Calculated properties

HSEsol gives As1 Ba1 Ca1 P1 Sn1 [#36] (remark: doubtful: it includes the strain energy of another functional's geometry) a formation energy referenced to the Cmc21 phases of BaCaSnAs2 and BaCaSnP2 of 10.32 meV/atom.